Calculated properties

Compound	Space group	System	Theory	Calculated energy band gap [eV]
TaNbTi	Imma	on the lattice of TaNbMn	DFT-PBEsol	0.00
Pb<sub>2</sub>ScTaO<sub>6</sub> (lead scandium tantalum oxide)	No. 123	-	hybrid DFT (HSE06)	3.14
Mg3BeN2O	P4/mmm	-	hybrid DFT (HSE06)	2.37
AgNi<sub>2</sub>PdSn<sub>2</sub>	No. 65	+2.4% biaxial strain in the (100) plane, other dimensions held	DFT-PBEsol	0.00
antifluorite dilithium telluride	No. 225	-0.5% biaxial strain in the (001) plane	v2-sregTM	2.63
InVO4	Cmcm	-0.75% biaxial strain in the (100) plane	DFT (LDA)	3.05
In<sub>2</sub>NTi<sub>6</sub>	No. 123	-	hybrid DFT (HSE06)	0.00
AuO<sub>2</sub>Sc	No. 194	-	DFT (LDA)	1.82
GeIn<sub>2</sub>S<sub>5</sub>Sn	No. 160	-	hybrid DFT (HSE06)	0.00
CdGeN2	R3m	-	HSE06+D3(BJ)	0.00
AuC<sub>2</sub>PV<sub>4</sub>	No. 187	on the lattice of Ta4AuC2P	hybrid DFT (HSE06)	0.00
Ba6HfO8	Fm-3m	-	hybrid DFT (HSE06)	3.84